{"formula": "rock salt TiN", "sg": "#225", "case": "B at an interstitial site, in the lowest form on its migration path", "xc": "RPBE", "remark": "a rival form or path lies close; not checked against measurements", "relaxation volume [Å³]": 9.6}
{"formula": "zinc-blende SiGe", "sg": "F-43m", "case": "interstitial Ge, an ordered alloy, net spin 0 μB at charge +2 and 1 μB at charge +1", "xc": "DD-r2SCAN", "remark": "one charge is never the lowest (negative U); such barriers missed their lab check, and real ones can be far lower", "Marcus capture barrier (electron capture at charge +2) [eV]": 0.20, "classical capture barrier from the configuration-coordinate curves (hole capture at charge +1) [eV]": 1.37, "Marcus capture barrier (hole capture at charge +1) [eV]": 1.10}
{"formula": "oxygen vacancy in low-density amorphous InGaZnO4 (4.75 g/cm³)", "case": "168-atom sample no. 3, Fermi level at the conduction band minimum, against ½O2", "xc": "HISS", "remark": "a learned potential made the glass; not checked against measurements", "lowest formation energy plus long-range migration barrier (charge +2) [eV]": 5.24}
{"formula": "amorphous Si3N4, surface groups: 4.3 NH2/nm² + 4.3 NH/nm²", "case": "inhibitor layer of butyltrihydroxysilane (bound by Si(nBu)(OH)3 + NH2* → SiC4H11O3* + NH3), 1.16 nm² cell", "xc": "r2SCAN+rVV10", "remark": "this method missed its lab check on layers' densities and losses; one patch of a glass that a learned potential made; the slab has a lower form", "saturation coverage (until sites run out or further molecules gain over 0.5 eV less than the first) [molecules per nm²]": 3.4}
{"formula": "gas-phase ion-pair formation e⁻ + Mo(CO)3(PMe3) → Mo(CO)2(PMe3)⁻ + CO⁺ + e⁻", "xc": "B2GP-PLYP-D3(BJ)//ωB97X-D3(BJ)", "remark": "not checked against measurements", "thermochemical threshold energy at 0 K [eV]": 15.07}
{"formula": "polar orthorhombic (Pca21) HfO2 with Sn on 6.25% of the cation sites", "case": "(001) film at +2% biaxial strain, one quasi-random Hf30Sn2O64 cell", "xc": "DFT-LDA", "remark": "not checked against measurements", "lattice constant a [Å]": 5.290, "lattice constant b [Å]": 5.077, "lattice constant c [Å]": 4.942}
{"formula": "CH3C(O)2CHC(CH3)O adsorbate on Mo(111)", "xc": "rev-vdW-DF2", "remark": "this method missed its lab check", "formation energy (against CH4(g), H2O(g) and H2(g)) [eV]": 1.68}
{"formula": "hydrogenated amorphous carbon (a-C:H) with 36% H (modelled as C96H54)", "case": "reaction C=C + HF → C(F)-CH of one molecule with one C=C bond, at the bond with the lowest transition state found", "xc": "PBE0-D3(BJ) on r2SCAN+rVV10 geometries", "remark": "barely checked against measurements; the glass is a bond-switching model; probably about 0.2 eV too low, to judge by coupled cluster on molecules", "activation barrier (from the molecule's lowest state beside the bond) [eV]": 1.12}